{"compound": "Rb2LaPd5As2", "space_group": "Cmcm", "method": "r2SCAN", "bulk modulus K [GPa]": 42}
{"compound": "Cu2MgI4", "space_group": "P-3m1", "method": "r2SCAN+rVV10", "bulk modulus K [GPa]": 22}